substitutional O on the C sublattice with added H, close to the interface of SiO2 on 4H-SiC(11-20), interface 1, depth 2.5 Å on the 4H-SiC side
functional: TASK
remark: one site in one model; shallow levels aren't counted
stable charge state in the p-type limit (EF at the top of the 4H-SiC valence band): 1 e
stable charge state for EF at the 4H-SiC conduction band minimum: -1 e